First-principles data

Formula	Space group	Case	Method	Result
ScTaO4	P21/c	-	HSE06 hybrid DFT	computed Eg^dir 5.46 eV; computed Eg^SOC 5.44 eV; mass per unit volume 6.88 g/cm3; formation energy with respect to competing phases 16 meV atom⁻¹
PbGe7	P-43m	-	r2SCAN meta-GGA	volume per atom 24.9 Å^3/atom
Fe2CuGe2	Pmma	-	r2SCAN meta-GGA	E_f 0.01 eV/atom
Zn16VW7O32	C2	-	r2SCANh	magnetic moment 0.00 μB per atom
(010)-oriented In5Sn2Bi5 surface	C2/m	-	r2SCAN+rVV10	work function 3.93 eV
eulytine-type bismuth orthogermanate	-	ion: O, by: vacancy, directions: 1	r2SCAN (on a learned potential's structures, which DFT didn't relax again where its forces were small, with any size correction from that potential's own relaxations)	activation energy for oxygen migration by the vacancy mechanism along the most favourable path 1.29 eV
Ca2InPN4	Pmn21	-	HSE06 hybrid DFT	magnetic moment 0.00 μB per atom
half-Heusler ZrIrAs	F-43m	-	r2SCANh	computed electronic band gap 1.20 eV